compound  space group  case  theory  remark  result
InGaZnO4 quenched into the amorphous state at 3 K ps⁻¹  -  Zn atom (bonded to 4 O; 3.82 Å from the defect) at interstitial H (charge -1; as H on metal; nearest metals In at 1.8 Å, Zn at 1.9 Å, Zn at 2.1 Å, Zn at 2.3 Å and In at 3.2 Å)  DFT-r2SCAN  such values missed their lab check; a learned potential made the glass; usually not the lowest form at this charge; includes a lasting rearrangement of the glass  nuclear quadrupole coupling constant C_Q of ⁶⁷Zn -23.5 MHz; electric-field-gradient (EFG) asymmetry η 0.81
the gas-phase ligand exchange Ir(acac)(CO)2 + Si2H6 → IrH(CO)2 + CH3C(O)CHC(CH3)OSiH2SiH3  -  acac: acetylacetonate  PBE0-D3(BJ)//ωB97X-D3(BJ)  not checked against measurements  relative enthalpy ΔH of the singlet TS in step 2 of 2 at 298 K (separated reactants as zero) 92.0 kJ/mol
amorphous multicomponent oxide with In, Ga and Zn cations in a mole ratio of 2:2:1  -  In atom (bonded to 5 O at 2.06 to 2.19 Å), undefected host, quenched structure no. 6  HSE06 on r2SCAN geometries  such values missed their lab check, which had only other elements; a learned potential made the glass  ¹¹⁵In C_Q 219 MHz
Al(C2H5)Cl2 on Al/Ir-terminated IrAl(110)  -  -  rev-vdW-DF2  this method missed its lab check on binding energies  G_ads (harmonic), 10 Pa, 200 °C -0.66 eV; G_ads (harmonic), 10 Pa, 300 °C -0.38 eV; G_ads (harmonic), 10 Pa, 400 °C -0.11 eV
diamond cubic elemental silicon  -  substitutional Y dopant, most stable geometry for each charge state  DFT-r2SCAN  -  lowest principal elastic dipole moment at charge 0 (positive sign: defect expands the lattice) 4.4 eV; intermediate eigenvalue of the elastic dipole tensor in charge state 0 (positive for lattice expansion) 5.7 eV; elastic dipole tensor, max. principal value (q = 0, > 0 for expansion) 10.6 eV
fcc Cu(111) / Ca-terminated CrB-type CaSi(010) junction  -  listed bottom to top, 6:2 surface-cell match, strain ≤ 1.9%, close-packed rows parallel  DFT-PBEsol  the same calculation in r2SCAN missed its lab check; an idealized interface; a lower structure may exist  work of adhesion of CaSi on Cu 1.48 J m⁻²
gaseous Hf(NH2)⁺  -  singlet, cation of: amidohafnium  B2GP-PLYP-D3(BJ)//ωB97X-D3(BJ)  -  triplet energy relative to the singlet (without ZPE) 0.39 eV
Hf(NEtMe)4 adsorbed on β-Si3N4(0001) with 6.0 OH and 6.0 NH per nm²  -  coverage 0.67 per nm², intact  HSE06-D3//r2SCAN+rVV10  not checked against measurements; the surface is metastable, as it has a lower form; at best metastable, as a reacted form is lower in r2SCAN+rVV10  energy of adsorption, negative when adsorption is favorable -1.10 eV
hydroxylated hexagonal La2O3(0001), with 10.0 OH per nm²  -  reaction O-H* + HfCl4 → O-HfCl3* + HCl, 1.20 nm² cell  ωB97M-V//r2SCAN+rVV10  r2SCAN+rVV10 missed its lab check on barriers; a higher saddle may lie on the way; includes a rearrangement of the surface; other bonds change too; the saddle may be that of another motion; the slab has a lower form; the surface has many forms, and lower ones may exist  reaction barrier from the adsorbed state 1.39 eV
rutile TiO2 with 2 Ti replaced by La and 2 O by F in a supercell of 8 formula units  -  most stable configuration found, cell and ions fully relaxed, P1 symmetry, ideal rutile axes (a ≤ b)  PBEsol on r2SCAN+rVV10 geometries  this method missed its lab check; the rutile cell is partly reconstructed  optical dielectric constant along the a axis 4.80; electronic dielectric constant ε_∞ along b 5.00; high-frequency dielectric constant along c 5.51
monoclinic ZrO2  P21/c  W on Zr's site, net spin 0 μB at charge +2 and 1 μB at charge +1  DFT-r2SCAN  such barriers missed their lab check, and real ones can be far lower  Marcus barrier for electron capture in charge state +2 0.29 eV
amorphous multicomponent oxide with In, Ga and Zn cations in a mole ratio of 1:3:2  -  In atom (with a share of the trapped electrons; neighbours O at 2.12, 2.15, 2.20 and 2.25 Å; nearest metal Ga at 2.64 Å; 2.21 Å from the defect) at an O vacancy (charge 0; the missing O was bonded to 3 In and 1 Ga; nearest metals Ga at 1.7 Å, In at 2.2 Å, In at 2.5 Å, In at 2.6 Å and Zn at 3.1 Å)  DFT-r2SCAN  a learned potential made the glass  increase in s-electron count within the atomic sphere relative to the same atom without the defect 0.09
the gas-phase ion-pair formation e⁻ + tBuI → CH3CICH3⁺ + CH3⁻ + e⁻  -  parent molecule: tert-butyl iodide  B2GP-PLYP-D3(BJ)//ωB97X-D3(BJ)  not checked against measurements  thermochemical onset at 0 K 10.74 eV
O-vacancy complex with 2 N in place of 2 neighboring O, near the interface between amorphous HfO2 and the amorphous In2O3 beneath it  -  2.4 angstroms inside the In2O3 (amorphous) from interface 1  DFT-HSE06  one site in one model; this method missed its lab check  isotropic 14N hyperfine parameter at the most spin-polarized atom in charge state +4 15.8 MHz
gas-phase dissociative ionization e⁻ + Rh(acac)(cod) → Rh(cod)⁺ + acac + 2 e⁻  -  acac: acetylacetonato, cod: 1,5-cyclooctadiene  PBE0-D3(BJ)//ωB97X-D3(BJ)  not checked against measurements  thermochemical onset at 0 K 10.14 eV
gas-phase electron-impact dissociative ionization SnH(NH2)3 + e⁻ → NH2⁺ + SnH(NH2)2 + 2e⁻  -  -  ωB97M-V//ωB97X-D3(BJ)  not checked against measurements  thermochemical onset at 0 K 14.27 eV
O-precovered Ru(0001) (0.25 ML, hcp sites, 2×2)  -  C atom (in C2H5; bonded to 2 H and C, and to 2 Ru of the surface) of reacted RuCpEt(CO)2 (split into C7H5O2Ru (on Ru) and C2H5 (on Ru)), at a coverage of 0.99/nm²  RPBE ΔSCF on r2SCAN+rVV10 geometries  its lab check passed, but had no case like this; other products may be lower  C 1s BE (vs. E_F, one-point calibration to experiment) 283.75 eV
gas-phase reaction MoOCl4 + SiH3OH → MoO(OSiH3)Cl3 + HCl  -  second reactant: a molecular model of a lone silanol, in its smallest model; surface modeled: silica  transition-state theory with Eckart tunneling on r2SCAN-D4//ωB97X-D3(BJ)  not checked against measurements  log10 of the high-pressure-limit rate constant (cm³ molecule⁻¹ s⁻¹) at 100 °C -15.6; log10 of the high-pressure-limit rate constant (cm³ molecule⁻¹ s⁻¹) at 200 °C -15.4; log10 of the high-pressure-limit rate constant (cm³ molecule⁻¹ s⁻¹) at 300 °C -15.3; log10 of the high-pressure-limit rate constant (cm³ molecule⁻¹ s⁻¹) at 400 °C -15.1
loss of neutral SiF3 on electron ionization of gaseous SiF3(OCH2CF3) to leave a rearranged OCH2CF3⁺ cation and 2 free electrons  -  -  B2GP-PLYP-D3(BJ)//ωB97X-D3(BJ)  not checked against measurements  thermochemical onset at 0 K 13.17 eV
[SnF2(OH)2(H2O)2] species in an aqueous medium  -  octahedral, spin multiplicity 1  B3LYP-D4/C-PCM with 12 explicit outer waters  -  average Sn–F bond length 2.030 angstrom; Sn–O(H) bond length (avg.) 2.024 angstrom; average tin–water bond length 2.151 angstrom; number of solute–outer water hydrogen bonds with the solute as donor 6; count of accepted hydrogen bonds from outer-sphere water 5
AlLuSi  No. 63  r2SCAN-optimized geometry with lattice parameters a < c < b  PBEsol + Boltzmann transport with a constant relaxation time  the same calculation in r2SCAN missed its lab check on Hall coefficients for a constant mean free path; the mean Hall coefficient's sign depends on the scattering that is assumed; so anisotropic that a polycrystal's value can lie far from the mean  ordinary R_H at 295 K (H ∥ a, low-field limit, negative if electron-like) -2.93 ×10⁻¹⁰ m³/C; weak-field ordinary Hall coefficient at 295 K with the magnetic field along the b axis -3.15 ×10⁻¹⁰ m³/C; ordinary Hall coefficient R_0 in the low-field limit (T = 295 K, H ∥ c, negative for electrons) 3.74 ×10⁻¹⁰ m³/C; orientationally averaged weak-field ordinary Hall coefficient at 295 K -0.778 ×10⁻¹⁰ m³/C
cleavage of the Rh(O)H–H bond in gas-phase Rh(O)H2  -  -  B2GP-PLYP-D3(BJ)//ωB97X-D3(BJ)  not checked against measurements  D_0 2.13 eV
W/Ag(111) (single adatom)  -  -  r2SCAN+rVV10  -  d_min(adatom–Ag) at the saddle point of the lowest-energy hopping path 2.69 angstrom; perpendicular height at the transition state for the most favourable hop, referenced to the clean surface's highest atom 2.08 angstrom; q_Bader at the saddle point of the easiest hop 0.24 e; absolute Hirshfeld spin moment of the adatom at the saddle point of the easiest hop 4.35 μB
α-cristobalite SiO2(101) with 4.9 single silanols per nm²  -  reaction O-Zr(C5H5)(NMe2)2* + H2O + H2O → O-Zr(C5H5)(NMe2)(OH)* + HNMe2 + H2O (co-reactant's ligand exchange; following O-H* + ZrCp(NMe2)3 → O-Zr(C5H5)(NMe2)2* + HNMe2; the grafted Zr is bonded to one O of the surface), 1.63 nm² cell  ωB97M-V//r2SCAN+rVV10  not checked against measurements  ΔE_coads, both molecules before reaction, negative means bound -1.22 eV; reaction energy after desorption of the gaseous product, relative to the separated reactants -0.49 eV; best-site reaction energy including product desorption, from separated reactants to separated products (best of the sites found) -0.57 eV; E(adsorbed products) − E(separated reactants), before desorption -1.53 eV; total desorption energy of the two gaseous products 1.04 eV